ordered Mg$_{0.5}$Hg$_{0.5}$S (Pmc2$_{1}$) by DD-PBE0 -> calculated E$_{g}$ 2.31 eV
BaPd$_{2}$Sn (R$\bar{3}$m), constrained to the BaRh$_{2}$Sn lattice by PBEsol+SOC -> calculated E$_{g}$ 0.00 eV
rock-salt tin arsenide (Fm$\bar{3}$m), under an applied pressure of 4 GPa by DFT (LDA) -> calculated E$_{g}$ 0.00 eV
ordered Sc$_{0.5}$Al$_{0.5}$N (I4$_{1}$/amd), ε$_{biax}$ = +0.75% in the (001) plane by PBE0 -> calculated E$_{g}$ 2.82 eV
CdPb$_{2}$Zn$_{2}$Se$_{5}$ (R3m), constrained to the CdHg$_{2}$Zn$_{2}$Se$_{5}$ lattice by HISS+SOC -> calculated E$_{g}$ 1.31 eV
Al3B2P3Sb2 (R3m), on the lattice of Al3B2P3As2 by BLYP -> calculated E$_{g}$ 0.00 eV
HgTl2SnI4 (C2/m) by hybrid DFT (HSE06) -> calculated E$_{g}$ 2.34 eV
Al5N3P2 (R-3m) by DFT (LDA) -> calculated E$_{g}$ 0.00 eV
Er$_{2}$Ni$_{2}$Sn (Immm), constrained to the Y$_{2}$Ni$_{2}$Sn lattice by hybrid DFT (HSE06) -> calculated E$_{g}$ 0.00 eV
MgNbZn$_{2}$ (Fm$\bar{3}$m) by DFT (LDA) -> calculated E$_{g}$ 0.00 eV
YSH (P6$_{3}$/mmc) by SCAN0 -> calculated E$_{g}$ 3.91 eV
ordered LaP$_{0.5}$Sb$_{0.5}$ (P4/mmm) by HSE06+SOC -> calculated E$_{g}$ 0.00 eV
Mg$_{2}$ZnO$_{3}$ (P$\bar{6}$m2), ε$_{biax}$ = +2% in the (0001) plane by GW (G0W0 from r2SCAN) -> calculated E$_{g}$ 3.88 eV
CaAg$_{2}$SiSTe$_{3}$ (Cm) by r2SCANh+SOC -> calculated E$_{g}$ 2.08 eV
Sr3CoO6 (C2/m), on the lattice of Ba3CoO6 by r2SCAN+rVV10 -> calculated E$_{g}$ 0.00 eV
CuAu-ordered Ga$_{0.5}$Al$_{0.5}$As, under an applied pressure of 8 GPa by DFT (LDA) -> calculated E$_{g}$ 1.17 eV
SiTe2 (I-42d) by r2SCANh -> calculated E$_{g}$ 1.83 eV
LiNbPtZn (F$\bar{4}$3m) by LC-ωPBE -> calculated E$_{g}$ 5.26 eV
AgAl7 (C2/m) by HISS+SOC -> calculated E$_{g}$ 0.00 eV
CaZnGeH (P4/nmm) by hybrid DFT (HSE06) -> calculated E$_{g}$ 0.00 eV
ordered Sr$_{0.25}$Ca$_{0.75}$S (P4/mmm), uniaxially strained by +0.75% along [110] by hybrid DFT (HSE06) -> calculated E$_{g}$ 3.43 eV
In$_{2}$AlN$_{3}$ (P$\bar{3}$m1) by HSEsol -> calculated E$_{g}$ 2.19 eV
Cr3WSb8 (P422), -2.4% biaxial strain in the (110) plane by hybrid DFT (HSE06) -> calculated E$_{g}$ 0.00 eV
MgSc2HfN4 (P2/m), +3% uniaxial strain along [100] by r2SCAN-L -> calculated E$_{g}$ 0.00 eV